DFT results

monoclinic cobalt monogermanide(110) surface, 10.7 Å film by RPBE (remark: doubtful: it includes the strain energy of another functional's geometry) => specific surface energy 1.3 J m⁻²
tetragonal Hf4N3(100) surface in I4/mmm, 11.2 Å film by PBEsol => specific surface energy 1.8 J m⁻²
Li5Bi in R32, (10-10) surface, 7.6 Å film by PBEsol => density of electronic states g(E) within roughly 0.2 eV on either side of the Fermi level 0.326 states/eV per atom
PtS2 in P-3m1, sheet, 3 layers by HSE06 => ionisation energy 5.8 eV